| Formula | Space group | System | experiment | Theory | Result |
|---|---|---|---|---|---|
| rock-salt TiN | - | - | a = 4.24 Å (cubic, 298 K), density 5.39 g/cm³ (cubic, 298 K, from lattice constants) | PBEsol | cell parameter a 4.211 angstrom; density 5.506 g/cm3; average nearest-neighbor distance 2.105 angstrom; min. internuclear distance 2.105 angstrom |
| NiCuAl | P3m1 | Cd at the Cu position, with 11.1% cadmium | - | PBE | cell parameter a 2.707 angstrom; unit-cell parameter c 6.110 angstrom; average nearest-neighbor distance at the 12-coordinate dopant site 2.730 angstrom; relative change in mean atomic volume 2.820 % |
| wurtzite AlSb | - | - | AlSb (F-43m): density 4218 kg/m³ (298 K) | PBEsol | cell parameter a 4.349 angstrom; unit-cell parameter c 7.159 angstrom; density 4.212 g/cm3; average nearest-neighbor distance 2.668 angstrom; min. internuclear distance 2.668 angstrom |
| ordered Mo0.5W0.5Se2 | P-6m2 | - | - | PBE+D3(BJ) | cell parameter a 3.276 angstrom; unit-cell parameter c 12.74 angstrom |
| Al13Os4 | C2/m | - | - | r2SCAN | cell parameter a 17.57 angstrom; lattice parameter b 4.211 angstrom; unit-cell parameter c 7.793 angstrom; β angle of the conventional unit cell 116.0 deg |
| ordered Mg0.25Cd0.75S | P2_1/m | P at the S position (next to 6 Cd), 1 of 16 replaced | - | PBEsol | cell parameter a 6.538 angstrom; lattice parameter b 3.775 angstrom; unit-cell parameter c 12.64 angstrom; average nearest-neighbor distance at the 6-coordinate dopant site 2.677 angstrom; relative change in mean atomic volume 0.033 % |
| Hf2CN | C2/m | - | - | r2SCAN | cell parameter a 10.75 angstrom; lattice parameter b 3.243 angstrom; unit-cell parameter c 5.614 angstrom |
| Ti2TaMoC4 | Cm | - | - | r2SCAN | cell parameter a 5.361 angstrom; lattice parameter b 3.094 angstrom; unit-cell parameter c 10.26 angstrom; density 8.336 g/cm3; average nearest-neighbor distance 2.183 angstrom; average distance from Mo to its 6 nearest neighbors 2.190 angstrom |